DFT results

Q: What does hybrid DFT (HSE06) give for Pd$_2$Te$_3$ (R$\bar{3}$, rhombohedral)?
A: The calculated band gap is 0.00 eV.